Computed values

Q: What does LDA on rescaled PBEsol geometries give for the Fe impurity on the (111) surface of Pt (platinum) in Fm$\bar{3}$m, No. 225 (unreconstructed, with the B step (close-packed, with a triangular microfacet), on the vicinal (332) surface with terraces 12.8 Å wide, one Fe per 8.3 Å of step, with Fe in place of a step-edge Pt atom)?
A: The atomic magnetic moment of iron is 3.1 μ_B.

Q: What does PBEsol on r2SCAN geometries give for Fe migration by the vacancy mechanism in V2N in P-31m (on V's site, paired with a vacancy of V)?
A: The μ(Fe) at the transition state is 0 μ_B.

Q: What does RPBE on r2SCAN geometries give for the Fe$_{Pt}$ defect in PtAl$_{2}$ (platinum dialuminide) in Fm$\bar{3}$m, No. 225?
A: The atomic magnetic moment of iron is 1.20 μ_B.

Q: What does PBEsol on r2SCAN geometries give for Fe migration by the interstitial mechanism in MoN in Pnma (axes b < c < a)?
A: The μ(Fe) at the transition state is 0.17 μ_B.

Q: What does DFT-r2SCAN give for Fe migration by the interstitial mechanism in Zr in P63/mmc?
A: The μ(Fe) in the lowest-energy state is 0 μ_B, the relaxation volume in the lowest-energy state is 12.5 Å^3 and the d$_{min}$(Fe-Zr) in the lowest-energy configuration is 2.40 Å.

Task: estimate the optB86b-vdW on r2SCAN geometries result for Fe migration by the vacancy mechanism in RhSi in Pnma (on Rh's site, paired with a vacancy of Rh, axes b < a < c).
Answer: μ(Fe) at the transition state 0.88 μ_B

Q: What does RPBE on r2SCAN geometries give for the Fe$_{i}$ defect in titanium aluminum carbide (Ti$_{2}$AlC) in P6$_{3}$/mmc, No. 194?
A: The atomic magnetic moment of iron is 1.72 μ_B.